Sn3TeSe5 (space group P3m1); LDA; density of states within about 0.2 eV of the Fermi energy: 0.166 states/eV per atom
La3AlO (space group Pm-3m, cubic); HSE06; volume per atom: 25.5 Å³ per atom
chalcopyrite CuAlS2, (110) plane strained biaxially by +3%; PBEsol; E_strain: 15.80 meV/atom; average in-plane normal stress (+ tensile, − compressive): 4.596 GPa
HfMnAuRh (space group F-43m, cubic); HSE06; volume per atom: 17.1 Å³ per atom